harmonic transition-state theory on optB88-vdW//rev-vdW-DF2 run on c-[CH(O)CH2CHCHCHCH]* + O* → c-[CCH2CH(O)CHCHCH]* + OH* on Mo(110) (remark: the same calculation in rev-vdW-DF2 missed its lab check on barriers) finished: log10 of the forward rate constant in s⁻¹ (200 °C, per site at unit coverages) = -2.6, log10 of the forward rate constant in s⁻¹ (300 °C, per site at unit coverages) = 0.2, log10 of the forward rate constant in s⁻¹ (400 °C, per site at unit coverages) = 2.1, log10 of the backward rate constant in s⁻¹ (300 °C, per site at unit coverages) = 6.8
harmonic transition-state theory on r²SCAN+rVV10//rev-vdW-DF2 run on c-[C(CHCH3)CHCH(O)CHCH]* + O* → c-[C(CCH3)CHCH(O)CHCH]* + OH* on Ru(10-11) (remark: the same calculation in rev-vdW-DF2 missed its lab check on barriers; a lower path, on which other bonds change too, may exist) finished: log10 of the forward rate constant in s⁻¹ (200 °C, per site at unit coverages) = -1.5, log10 of the forward rate constant in s⁻¹ (300 °C, per site at unit coverages) = 1.1, log10 of the forward rate constant in s⁻¹ (400 °C, per site at unit coverages) = 2.9, log10 of the backward rate constant in s⁻¹ (300 °C, per site at unit coverages) = 3.4